DFT results

cesium rhenium fluoride Cs2ReF6 in P-3m1, +1.5% (0001) biaxial strain by HSE06 => largest single-site spin moment (m_max) 1.557 Bohr magnetons
lanthanum indium oxide La4In5O13 in Pbam by SevenNet-0 (machine-learned potential) => B0 128 GPa
NOIF4 in I4cm, at 1 GPa by HSE06+D3 => V/N 15.6 A^3/atom
Nb2RuCo3 intermetallic in R-3m, +1.5% (0001) biaxial strain by MACE-MPA-0 (machine-learned potential) => energy relative to the unstrained structure 6.154 meV/atom, mean in-plane stress σ∥ (positive = tensile) 4.807 GPa